Simulation summary

Crystal	Symmetry	Theory	Near-Fermi-level density of states (DOS, window half-width ≈ 0.4 eV) [states/eV per atom]
W2RuPt3Ni2	Fmmm	optB86b-vdW	1.072